Calculated properties

| Formula | Symmetry | Theory | Total magnetic moment per atom [Bohr magnetons per atom] |
|---|---|---|---|
| Cu₂MoO₄(SeO₃) | P2₁/c | r2SCAN+rVV10 | 0.00 |
| BaY₂NiO₅ | Immm | r2SCAN+U | 0.00 |
| NiTi₃S₆ | R3̄ | r2SCAN | 0.03 |
| monoclinic CuF₂ | - | r2SCAN | 0.00 |
| Ta₂VTe₆ | C2/m | r2SCAN+rVV10 | 0.00 |
| Sc₇Si₂Te₂ | Imm2 | r2SCAN | 0.00 |
| Ti₄O₇ | P1 | r2SCAN+U | 0.00 |
| Sr₂CuF₆ | Cmce | r2SCAN | 0.11 |
| kusachiite (Bi₂CuO₄) | - | r2SCAN | 0.00 |
| Fe(SO4)F | C2/c | r2SCAN+U | 0.00 |
| MoCr₂MnAl₂ | P4mm | r2SCAN | 0.19 |
| Mn₃InC | Pm3̄m | r2SCAN | 0.00 |
| KV₄O₈ | I4/m | r2SCAN | 0.38 |
| beta'-Mo₉O₂₆ | - | r2SCAN+U | 0.00 |
| U₂PtC₂ | I4/mmm | r2SCAN | 0.65 |
| Mn2As2O7 | C2/m | r2SCAN+U | 0.00 |
| CoSb₂S₂O₄F₁₂ | P1̄ | r2SCAN+U+rVV10 | 0.14 |
| Ba₃V₂O₃S₄ | P6₃ | r2SCAN | 0.17 |
| CuGa2O(SeO3)3 | Pmna | r2SCAN | 0.00 |
| Cu5Cr2O10 | P-1 | r2SCAN | 0.18 |
| Ca₅FeSi₆O₁₈ | P1̄ | r2SCAN+U | 0.13 |
| PbGd₂Br₂ | P3̄m1 | r2SCAN+rVV10 | 0.00 |
| Ca₁₉In₈N₇ | Fm3̄m | r2SCAN | 0.02 |
| MnSbS₂Cl | Pnma | r2SCAN+rVV10 | 0.00 |